alpha-quartz SiO2(0001) carrying 9.7 geminal silanols per square nanometre, band of the Si-O stretch of OH bonded to Hf and Si (one mode per cell) at the reacting site after the step O-H* + HfCl4 → O-HfCl3* + HCl, slab model with a cell area of 1.4 nm²
functional: r²SCAN+rVV10
remark: such values missed their lab check in r2SCAN+rVV10; the product may have lower forms; less sure, as it couples to atoms that were held
harmonic wavenumber: 822 cm-1
harmonic wavenumber with D in place of H: 812 cm-1